Calculated properties

Crystal; Symmetry; Theory; Result
C9H12O5; P-1; r²SCAN+rVV10; "energy above the ground-state hull 192 meV atom⁻¹; atomisation energy per atom 4.74 eV/atom; mass density 1.58 g/cm^3"
trigonal Fe3Co4Ge2; P-3m1; r2SCAN; net magnetization 1.6 Bohr magnetons per atom